Simulation summary

r2SCAN meta-GGA predicts that the (101) surface of beta-K2SO4-type Ba2SiO4 has a r2SCAN molecular adsorption energy of H2 of -0.11 eV.
r2SCAN+rVV10 predicts that HgMgSe2 (#115) has a minimum energy separation to the next conduction band for states near the CBM of 2.62 eV, a minimum directional electron effective mass of 0.12 m0, a m*e along the heaviest axis of 0.15 m0, a magnitude of the exchange splitting of the conduction band edge of 0.00 eV, a CB to CB+1 separation ΔE at the CBM k-point of 2.70 eV and a minimum energy spacing between the highest and second-highest valence bands near the band edge of 0.00 eV.
r2SCAN meta-GGA gives ZrBiO4 (#2) a K0 of 116 GPa.
r2SCAN meta-GGA predicts that the (10-10) surface of Al3ScC3 (#194) has an ionization potential (IP) of 4.0 eV.
r2SCAN meta-GGA predicts that W2ScCuO8 (#15) has an elongation of the crystal's equilibrium form of 1.27, a flatness of the Wulff polyhedron of 1.18, a dominant facet family's share of the equilibrium crystal shape (ECS) area of 32 %, a mean specific surface energy of the Wulff polyhedron of 0.737 J m-2, an energy of formation for a particle 5 nanometres in size of -2.359 eV per atom and an equilibrium morphology sphericity of 0.92.
r2SCAN+rVV10 gives BiBaO3 (#221) a density ρ of 7.93 g/cm^3, a formation energy with respect to competing phases of 28 meV/atom, an E_coh per atom of 4.71 eV per atom and a total density of states (TDOS) at EF of 0.16 per eV per atom. In experiments on BiBaO3 (orthorhombic), the density is 7.88 g/cm³.
r2SCAN meta-GGA gives Ga2BaSiS6 (#1) a K0 of 37 GPa.
r2SCAN meta-GGA gives Mg4Ir7Ge6 (Im-3m) a density ρ of 11.77 g/cm^3, an E_coh per atom of 5.18 eV per atom and a total density of states (TDOS) at EF of 0.405 per eV per atom.
r2SCAN meta-GGA gives the (10-11) surface of Al3PdMg2 (#166) a surface formation energy of 0.9 J m-2.
r2SCAN, at 300 K with vibrations predicts that Ni4YGe2 (#136) has an equilibrium volume at room temperature (r2SCAN + phonons) of 14.09 Å³/atom.
r2SCAN meta-GGA predicts that Ru4MnTa3 (#123) has a K0 of 251 GPa.
r2SCAN+rVV10 predicts that Sc2SeS2 (#71) has a net magnetization of 0.0 μB/atom.